Simulation summary

When a 2D form of MnPd2O6 (P-31m) (1 layer) is calculated with PBEsol+SOC, the electron affinity is 6.39 eV.
When a neutral Ag-on-Mg antisite in MgAg2SiS4 (I-42m) (32-atom cell) is calculated with LDA, the calculated widest gap near the Fermi level is 1.056 eV and the calculated gap between filled and empty levels is 0.000 eV.
We ran rVV10 on I on the Te site in Pt2Te (P63/mmc) (1 in 8) and found that its density of states within about 0.4 eV of the Fermi level is 0.480 states/eV per atom.
We ran LDA on uranium dibismuthide (P4/nmm) (remark: not the ground state) and found that its magnetic moment is 0.65 μB per atom.